Simulation summary

Compound, Space group, System, Theory, Bulk modulus B0 [GPa]
monoclinic Tb3Ta2B10, C2/m, non-spin-polarized, DFT-PBE, 216
hexagonal Na2MgSn, P63/mmc, -, DFT-PBE, 23
rhombohedral KAl(CO3)2, R-3m, -, r²SCAN+rVV10, 80
rhombohedral TaNbCN, R3m, -, DFT-r2SCAN, 315
orthorhombic Ni2Ga, Pnma, non-spin-polarized, DFT-PBE, 169
CaPtZn4Si2, P4/mmm, -, DFT-r2SCAN, 87
orthorhombic Ru2BP, Pmn21, -, DFT-r2SCAN, 266
cubic Ti2VAl, Fm-3m, -, DFT-r2SCAN, 120
YCuSn, P63/mmc, -, DFT-r2SCAN, 77
cubic PtBeSi, F-43m, -, DFT-r2SCAN, 168
hexagonal ZrTlB, P-6m2, -, DFT-r2SCAN, 114
LaThPS3, P21/m, -, DFT-r2SCAN, 87